DFT results

NO on hydroxylated β-Ga2O3(010) (5.8 terminal and 5.8 bridging OH per nm²), coverage 0.73 per nm², intact by r2SCAN+rVV10 => net charge of the adsorbed species by Bader partitioning -0.02 e, adsorbate-induced shift of the vacuum level -0.07 eV, absolute net spin population of the adsorbate from Hirshfeld analysis 0.90 μB